Calculated properties

ferroelectric LiNbO3 [R3c], +1% uniaxial strain along [1-100], other dimensions held
functional: PBE
orientationally averaged effective hole mass (harmonic average): 2.067 mₑ
strain energy per atom: 0.432 meV atom⁻¹
uniaxial stress (tension positive): 1.778 GPa

AsSbSTe<sub>2</sub>, two-dimensional (2D) nanosheet, +3% in-plane biaxial strain
functional: LAK
orientationally averaged effective hole mass (harmonic average): 0.555 mₑ
strain energy per atom: 14.02 meV atom⁻¹
average in-plane stress (tensile positive): 2.410 N/m

cesium bismuthide [Fm-3m], with the lattice vectors of Cs<sub>3</sub>Sb
functional: PBE
orientationally averaged effective hole mass (harmonic average): 0.679 mₑ

AlGa<sub>2</sub>PAs<sub>2</sub> [P3m1], (11-20) plane strained biaxially by -0.75%
functional: AM05
orientationally averaged effective hole mass (harmonic average): 0.159 mₑ

chalcopyrite ZnSiSb<sub>2</sub>
functional: PBE
orientationally averaged effective hole mass (harmonic average): 0.055 mₑ

Zn<sub>5</sub>Cd<sub>3</sub>S<sub>8</sub> [P3m1]
functional: PBEsol+D3
orientationally averaged effective hole mass (harmonic average): 0.536 mₑ

ZnMg<sub>3</sub>S<sub>4</sub> [C2/m], (010) plane strained biaxially by -2.4%
functional: LAK
orientationally averaged effective hole mass (harmonic average): 0.688 mₑ

NbTaLi<sub>2</sub>O<sub>6</sub> [C2/c]
functional: vdW-DF
orientationally averaged effective hole mass (harmonic average): 1.676 mₑ

CdSnO2 [P21/m]
functional: PW91
orientationally averaged effective hole mass (harmonic average): 0.896 mₑ

PbBaF<sub>4</sub> [R-3m]
functional: PBE
remark: doubtful
orientationally averaged effective hole mass (harmonic average): 7.326 mₑ

MgCdZn2S4 [P3m1]
functional: PBE
orientationally averaged effective hole mass (harmonic average): 0.527 mₑ
isotropic shear modulus μ (Hill approximation): 23.86 GPa
Hill Young's modulus E<sub>H</sub>: 63.33 GPa
elastic tensor component C<sub>11</sub>: 93.72 GPa
elastic tensor component C<sub>12</sub>: 47.17 GPa

SnPbSSe [Pm], -2.25% uniaxial strain along [010], other dimensions held
functional: TPSS
remark: doubtful: the k-points may have missed a band edge, or a crossing of bands
orientationally averaged effective hole mass (harmonic average): 0.431 mₑ